| crystal | space group | case | functional | remark | formation energy [eV] |
|---|---|---|---|---|---|
| ThOsSi3 | I4mm | neutral Th-on-Os antisite, 25-atom cell, from the pure elements | PET-MAD-S 1.6 (machine-learned potential) | - | 4.57 |
| In3NiPt2La3 | P31m | neutral Ni_i center, 27-atom cell, from the pure elements | SOGGA | doubtful: it includes the strain energy of another functional's geometry | 0.88 |
| Ra2AsI | R-3m | neutral I_i center, 28-atom cell, from the pure elements | DFT-HSE06 | - | -0.25 |
| Rb2CaMgSb2 | P-4m2 | neutral Ca vacancy, 24-atom cell, from the pure elements | PET-OMat-S+D3(BJ) (machine-learned potential) | - | 3.59 |
| Zn6Nb2Ti | P6/mmm | neutral Ti_Nb center, 27-atom cell, from the pure elements | DFT-PBEsol | - | -0.48 |
| W2TiMoTe8 | P-6m2 | neutral Te interstitial, 36-atom cell, from the pure elements | DFT-HSE06 | doubtful: it includes the strain energy of another functional's geometry | 1.81 |
| Pd3Pt4TiSi8 | Pm | neutral v_Si center (site 2 of 8), 32-atom cell, from the pure elements | optPBE-vdW | doubtful: it includes the strain energy of another functional's geometry | 0.60 |
| Ni2RhSc4 | R-3m | neutral v_Sc center (11-fold site), 28-atom cell, from the pure elements | DFT (LDA) | doubtful: it includes the strain energy of another functional's geometry | 2.16 |
| zinc-blende gallium nitride | F-43m | neutral v_N center, 32-atom cell, Ga-rich | DFT (LDA) | doubtful: it includes the strain energy of another functional's geometry | 2.82 |
| Co4Zr3Hf | Pmmm | neutral Co_Zr center (site 1 of 2), 32-atom cell, from the pure elements | r2SCAN+rVV10 | doubtful: it includes the strain energy of another functional's geometry | -4.61 |
| VCr3 | Cmcm | neutral V vacancy, 32-atom cell, V-rich | DFT-r2SCAN | - | 4.06 |
| Na2H4AlO4Cl | P4/nmm | neutral Al_Na center, 48-atom cell, from the pure elements | PBEsol+D3(BJ) | doubtful: it includes the strain energy of another functional's geometry | 4.39 |